{"compound": "BaCeCu2Cl8", "space_group": "P-3, #147", "method": "HSE06", "calculated VBM–CBM gap [eV]": 1.48}
{"compound": "Mg2Ir12P7", "space_group": "P-6, #174", "method": "r2SCAN", "DOS at E_F with SOC [per eV per atom]": 0.42, "atomisation energy per atom including spin-orbit effects [eV atom⁻¹]": 5.41}
{"compound": "ordered Zr0.75Ti0.25", "space_group": "Pmmn, #59", "method": "r2SCAN", "ħω_p [eV]": 3.28, "rms Fermi velocity ⟨v_F²⟩^(1/2) [×10⁵ m/s]": 3.30, "figure of merit ρ_0λ [×10⁻¹⁶ Ω m²]": 16.5, "minimum plasma energy ħω_p [eV]": 3.16, "maximum plasma energy ħω_p [eV]": 3.46, "ρλ product along the best axis [×10⁻¹⁶ Ω m²]": 14.0}
{"compound": "La2Ge2Bi", "space_group": "P4/mbm, #127", "method": "r²SCAN+rVV10", "principal EFG component V_zz at the La site [×10²¹ V/m²]": 10.8, "EFG asymmetry parameter η at the La site": 0.54, "La quadrupolar coupling magnitude [MHz]": 53.8, "La NQR frequency ν_NQR (highest line) [MHz]": 11.2, "principal EFG component V_zz at the Ge site [×10²¹ V/m²]": -14.2, "EFG asymmetry parameter η at the Ge site": 0.19}